Simulation summary

When CH3CH(CH3)OH adsorbed on Rh(111) is calculated with rev-vdW-DF2, the vibrational zero-point energy change accompanying adsorption is 0.01 eV, the sum of net atomic Bader charges over the adsorbate is 0.06 e, the work function shift on adsorption at 1 adsorbate per 1.01 nm² is -0.95 eV and the highest adsorbate normal-mode frequency (harmonic approximation) is 3495 cm⁻¹. We ran r2SCAN on an In atom (bonded to 5 O and 1 H; to 6 O without the defect; 2.12 Å from the defect) at an O vacancy holding one H (charge +1; as H on metal; the missing O was bonded to 2 In and 1 Zn; nearest metals Zn at 1.9 Å, In at 1.9 Å, In at 2.1 Å, Zn at 3.4 Å and Zn at 3.5 Å) in a-In-Zn-O (cation ratio In:Zn = 1:1) (remark: not checked against measurements; a learned potential made the glass; without the cell's charged background, about 0.2 eV higher per unit of positive charge; with the core hole its sign may differ) and found that its initial-state ΔBE(In 1s) vs. the In mean in the defect-free film is 0.54 eV and its ΔE_B(In 1s, initial state) with respect to the same site in the defect-free cell is 0.73 eV. When a 3-layer stack of BN in Ab Ca Ac stacking (sites lettered from the bottom, anions in capitals) is calculated with HSE06 on r2SCAN+rVV10 geometries (remark: not checked against measurements), the V_2 − V_1 (mean electrostatic potential at each layer's atoms, layers numbered from the bottom) is -89.5 mV and the V_3 − V_2 (mean electrostatic potential at each layer's atoms, layers numbered from the bottom) is -22.0 mV. We ran transition-state theory on optB88-vdW//r2SCAN+rVV10 on MoCl5 adsorbed on a full inhibitor layer of octylphosphonic acid (bound by OctPO3H2 + NH2* → PC8H18O3* + NH3; 4.3 per nm²), less one molecule per cell, on NH2/NH-terminated amorphous Si3N4 (4.3 NH2/nm², 4.3 NH/nm²) (1.16 nm² cell, gas at 10 Pa) (remark: not checked against measurements; one patch of a glass that a learned potential made; the reference layer relaxed to a lower form; the slab has a lower form; with estimated vibrations) and found that its log10 of the equilibrium fractional coverage by the intact molecule at 400 °C, ignoring reactions is -8.2. When the (111) facet of NiSi, Ni/Si-terminated, with adsorbed SiF (1.16 nm² cell) is calculated with optB88-vdW//rev-vdW-DF2 (remark: not checked against measurements), the adlayer energy of formation normalized per adsorbate, 0.9 adsorbates per nm², reference gases HF, SiH4 and H2 is -1.97 eV, the adlayer energy of formation normalized per adsorbate, 3.5 adsorbates per nm², reference gases HF, SiH4 and H2 is -1.71 eV, the adlayer energy of formation normalized per adsorbate, 6.9 adsorbates per nm², reference gases HF, SiH4 and H2 is -1.52 eV, the adlayer energy of formation normalized per adsorbate, 8.6 adsorbates per nm², reference gases HF, SiH4 and H2 is -1.48 eV, the adlayer energy of formation normalized per adsorbate, 10.4 adsorbates per nm², reference gases HF, SiH4 and H2 is -1.47 eV and the adlayer energy of formation normalized per adsorbate, 13.0 adsorbates per nm², reference gases HF, SiH4 and H2 is -1.14 eV. We ran ωB97M-V without VV10//ωB97X-D3(BJ) on gaseous C5F12 (name: perfluoropentane) and found that its permanent electric dipole moment is 0.09 D and its α_iso (static, electronic) is 10.8 Å^3. We ran r2SCAN on r2SCAN+rVV10 geometries on a C atom (in CH4, which has no bond to the surface; bonded to 4 H) of reacted AlMe2(OiPr) (split into C4H10AlO (on Ru) and CH4 (with H from the slab, with no bond to the surface)) on H_fcc/Ru(0001) at θ_H = 1 (coverage 0.99 per nm²) (remark: other products may be lower; the hole is probably overscreened in this small cell) and found that its Bader charge on C in the core-hole state, including the charge of the hole is -1.16 e and its increase in the adsorbate's Bader electron population with the core hole (an overestimate of the charge transfer) is 0.26. When the gas-phase ion-pair formation e⁻ + SiEtCl → SiCl⁻ + C2H5⁺ + e⁻ is calculated with PBE0-D3(BJ)//ωB97X-D3(BJ) (remark: not checked against measurements), the thermochemical onset at 0 K is 9.71 eV. We ran HSE06-D3(BJ)//r2SCAN+rVV10 on the reaction Hf* + 4 Cl* → Hf vacancy + HfCl4(g) at a top Hf atom (originally bonded to 4 O and 3 Cl) on HfO2(-111) (monoclinic, chlorinated surface, 9.2 Cl/nm²) (1.31 nm² cell) (remark: not checked against measurements; includes the strain of a crowded layer; may include a rearrangement of the surface) and found that its energy change on desorption of the etch product is 1.88 eV. We ran optB88-vdW//rev-vdW-DF2 on the reaction Ir(CH2CHCH)* → Ir* + CH2CHCH* on Al/Ir-terminated IrAl(110) (remark: the same calculation in rev-vdW-DF2 missed its lab check) and found that its activation energy (E_a) relative to the adsorbed reactant state is 1.24 eV. When the gas-phase reaction ReI → Re + I is calculated with a collision-limit estimate on PBE0-D3(BJ) (remark: not checked against measurements; a ground state's spin is unsure), the upper bound on log10(k∞/s⁻¹) at 200 °C is -10.7, the upper bound on log10(k∞/s⁻¹) at 300 °C is -6.4 and the upper bound on log10(k∞/s⁻¹) at 400 °C is -3.4. We ran rev-vdW-DF2//r2SCAN+rVV10 on MeSH adsorbed on bare Cu2O(111) (coverage 0.81 per nm², intact) (remark: not checked against measurements) and found that its E_ad (negative values indicate attraction to the surface) is -1.41 eV.